r2SCAN with spin–orbit coupling run on ErWC2 in Pnma, n-type conduction (remark: The undoped crystal's own electrons and holes change the coefficient by 10 μV/K or more up to 10²¹ per cm³ at 300 K, up to 10²¹ at 600 K and up to 10²¹ at 900 K, and the second set's often at heavier doping and lower temperature too. Those values hang on the overlap, and on giving electrons and holes the same relaxation time. r2SCAN can close a real gap) finished: highest power factor over relaxation time (300 K) = 0.094 ×10¹⁰ W/(m K² s), highest power factor over relaxation time (600 K) = 0.17 ×10¹⁰ W/(m K² s), highest power factor over relaxation time (900 K) = 0.54 ×10¹⁰ W/(m K² s)